{"formula": "tetragonal silver gallium ditelluride", "sg": "I4̄2d, No. 122", "xc": "HSE06", "theoretical band gap [eV]": 1.19, "lab value": "band gap = 1.35 eV (chalcopyrite)"}
{"formula": "trigonal lithium chromium telluride LiCrTe₂", "sg": "P3̄m1, No. 164", "xc": "PBEsol", "theoretical band gap [eV]": 0.00}